Calculated properties

S-on-O substitution near the interface between an amorphous HfO2 overlayer and a MoS2 monolayer, 0.9 Å into the amorphous HfO2 from interface 2, at a site bonded to 3 Hf, Fermi level at the VBM of monolayer MoS2, against orthorhombic S8 and O2 molecules / HISS (remark: one site in one model; not checked against measurements) / formation energy (charge 0): 2.64 eV
amorphous HfO2 with 6.7 F per nm², O atom (bonded to H and C, and to Hf of the surface; donating an H bond to F) of intact adsorbed EtOH, coverage 0.84 per nm² / r²SCAN on r²SCAN+rVV10 geometries (remark: one small patch, and a learned potential made the glass; the surface is metastable, as it has a lower form; a bond of the surface opens) / Bader charge of O (ground state): -1.24 e / Bader charge of O (with the core hole, counting its charge): -0.74 e / adsorbate's gain of Bader electrons with the core hole (which overstates the charge transfer): 0.16
cubic germanium in Fd-3m, #227, Ti on Ge's site at the 90° Shockley partial, Burgers vector 1/6⟨112⟩, line along ⟨110⟩, glide plane (111), core structure: glide set, with the double-period reconstruction, one defect per 16.1 Å of line / r²SCAN (remark: this method missed its lab check in Si) / binding energy to the dislocation (positive if they attract, Fermi level 0.02 eV above the valence band): 1.03 eV / binding energy to the dislocation (positive if they attract, Fermi level 0.24 eV above the valence band): 1.19 eV
SiF2(CH3)2 + Al(CH3)3 → SiF(CH3)3 + Al(CH3)2F (gas-phase ligand exchange) / PW6B95-D3(BJ)//ωB97X-D3(BJ) (remark: not checked against measurements) / reaction enthalpy at 298 K: -41.5 kJ/mol